[r²SCAN] Ca1 O6 Sr1 Ti2 [Imm2] (remark: without LO-TO splitting): highest Γ-point phonon frequency = 829 cm-1
[r²SCAN+rVV10] S5 Se1 Ti2 Zr1 [Cm], with the lattice vectors of ZrSn2S5Se: calculated electronic band gap = 0.67 eV
[GGA-PBEsol] Ir1 Nb1 Ni1 Pt1 [Pmmm]: frequency of the lowest Γ-point optical mode (negative values denote imaginary frequencies) = 79.04 cm-1
[GGA-PBEsol] Cu1 Mg1 Na1 Se4 Sn1 [I-4]: enthalpy of formation = -0.63 eV per atom
[MACE-MPA-0+D3(BJ) (machine-learned potential)] O6 Sr1 Ta2 [C2/m]: enthalpy of formation = -3.19 eV per atom
[BEEF-vdW] Pd1 Te5 [P2/m], strained +3.6% in shear between [100] and [010]: near-Fermi-level density of states (DOS, window half-width ≈ 0.2 eV) = 0.430 states/eV per atom, E(ε) − E(0) = 2.124 meV atom⁻¹, shearing stress (τ) = 0.656 GPa
[MVS] SrBi2O6 [P-31m], at 3 GPa: calculated electronic band gap = 2.39 eV; vs measured: SrBi2O6 (P-31m) at ambient pressure: optical gap 2.0 eV (diffuse reflectance)
[mBEEF] Be6S5O [P31m]: volume = 12.9 A^3/atom
[HSE] NbInGa [Cmcm]: calculated electronic band gap = 0.00 eV
[HSE] Fe2 Ge1 Si1 Y1 [I4mm], under biaxial strain of +1.5% in the (001) plane, other dimensions fixed (remark: doubtful: the cells may be in different spin or electronic states, so their differences needn't come from the stated change): magnetic moment per atom = 1.06 μB/atom
[LDA] Mn2Al [I4/mcm] (remark: not the ground state; doubtful: it includes the strain energy of another functional's geometry): enthalpy of formation = 0.18 eV per atom
[GGA-PBEsol] Hf3CN2 [P-62m]: product of resistivity and electron mean free path in the ab plane = 11.99 10⁻¹⁶ Ω m², c-axis resistivity scaling figure of merit (ρ0λ) = 6.499 10⁻¹⁶ Ω m², polycrystalline Poisson's ratio ν (Hill average) = 0.300, polycrystalline longitudinal sound velocity = 5.412 km/s, speed of sound (shear waves, polycrystal) = 2.893 km/s, θD from the mean sound velocity = 419.4 K
[r²SCAN+D3(BJ)] La2 Lu1 O6 Y1 [P-6m2]: me* = 0.54 m_0
[PET-OMat-S (machine-learned potential)] Pt1 Rb2 Se2 [Immm] (remark: without LO-TO splitting): highest Γ-point phonon frequency = 203 cm-1
[GGA-PBEsol] Heusler ScAg2In: near-Fermi-level density of states (DOS, window half-width ≈ 0.2 eV) = 0.390 states/eV per atom, average electron speed at the Fermi level = 6.210 10⁵ m/s, orientationally averaged unscreened plasma frequency = 4.668 eV, product of resistivity and electron mean free path, averaged over directions = 14.55 10⁻¹⁶ Ω m²
[GGA-PBEsol] N1 Y3 Zn1 [Pmmm], with the lattice vectors of MgY3N (remark: without LO-TO splitting): highest Γ-point phonon frequency = 387 cm-1
[HSE] D03 Fe3Ge, under uniaxial strain of +1.2% in the [111] direction (remark: without LO-TO splitting): highest Γ-point phonon frequency = 265 cm-1
[HISS] P2 Pb1 Zn1 [I-42d], ε_biax = +2% in the (001) plane: volume = 24.0 A^3/atom
[r²SCAN+D3(BJ)-ATM] Mo2 Ta5 [R-3m]: calculated electronic band gap = 0.00 eV
[r²SCAN] K2TeCl4I2 [I4/m]: volume = 34.9 A^3/atom
[LDA] As3 Au1 Ti2 [P-4m2]: near-Fermi-level density of states (DOS, window half-width ≈ 0.2 eV) = 0.513 states/eV per atom
[r²SCAN+SOC] Lu4S4TeSe [C2/m]: enthalpy of formation = -2.16 eV per atom
[HSE] RbAs [Cmcm], on the lattice of CsAs: calculated electronic band gap = 0.00 eV
[AM05] Al1 N6 Sc1 Y4 [C2/m]: enthalpy of formation = -1.75 eV per atom
[LDA] O9 Sr3 W2 [R-3m] (remark: doubtful): direction-averaged hole mass mh (harmonic mean) = 1.361 m_0
[r²SCAN] wakefieldite (YVO4), under uniaxial strain of +1% in the [001] direction: average transverse strain = -0.292 %
[MACE-MPA-0 (machine-learned potential)] W2Nb [Cmcm] (remark: without LO-TO splitting): highest Γ-point phonon frequency = 249 cm-1
[r²SCAN] Mo1 N2 Ti2 V1 [Imm2], under uniaxial strain of -3% in the [001] direction: maximum distance from Ti to its first-shell neighbors = 2.139 angstrom, average transverse strain = 0.818 %
[GGA-PBEsol] ordered Lu2Te0.5S2.5 [Pm]: direction-averaged hole mass mh (harmonic mean) = 0.469 m_0, isotropic shear modulus μ (Hill approximation) = 23.64 GPa, Young's modulus (Voigt–Reuss–Hill average) = 61.10 GPa, maximum zone-centre vibrational frequency of the computational cell = 315.5 cm-1, enthalpy of mixing ΔH_mix from the P21/m end members Lu2Te3 and Lu2S3 = 14.95 meV atom⁻¹, polycrystalline Poisson's ratio ν (Hill average) = 0.292
[GGA-PBEsol] In5 Sr1 [P6/mmm]: volume = 26.7 A^3/atom
[GGA-PBEsol] ZnBi2ZrO6 [R3]: frequency of the lowest Γ-point optical mode (negative values denote imaginary frequencies) = 80.11 cm-1, ⟨ε∞⟩ = 6.206, n∞ (orientational average) = 2.491, optical anisotropy Δn (ne − no) = -0.106
[AFQMC] Cs2 Cu2 S1 Se1 [Amm2]: cohesive energy = 3.270 eV per atom